Within r2SCAN+U, CeFe(PO₄)₂ (space group P-3, no. 147) is found to have a me* (∥ ab) of 8.4 m₀.

CrNpCl₆ (space group C2/m, no. 12) was studied in r2SCAN+U+rVV10, where its electron effective mass along [10−1] equals 0.16 m₀, its electron effective mass along [101] equals 1.8 m₀ and its electron effective mass along b equals 32 m₀.

Within r²SCAN, Cs₂ScF₅ (space group P4/mmm, no. 123) is found to have a me* (∥ ab) of 28 m₀ and a me*[001] of 1.6 m₀.

Within r2SCAN+rVV10, Zn2Sn2SbAs3 (space group C2) is found to have an electron effective mass at 21° from the a axis of 0.022 m₀, an electron effective mass along b of 0.029 m₀ and an electron effective mass at 21° from the normal to the ab plane of 0.035 m₀.

Within r²SCAN, PrNdO₂S (space group P3m1, no. 156) is found to have a me* (∥ ab) of 0.61 m₀ and a me*[001] of 0.84 m₀.

Rb₃YNb₂O₈ (space group P-3m1, no. 164) was studied in r²SCAN, where its me* (∥ ab) equals 0.90 m₀ and its me*[001] equals 2.1 m₀.

CsGdSe2 (space group R-3m) was studied in r2SCAN+rVV10, where its me* (∥ ab) equals 0.50 m₀ and its me*[001] equals 0.63 m₀.

Within r2SCAN+U, BaY₂CoO₅ (space group Pnma, no. 62) is found to have a me*[001] of 1.4 m₀, an electron effective mass along b of 2.3 m₀ and an a-axis electron effective mass of 30 m₀.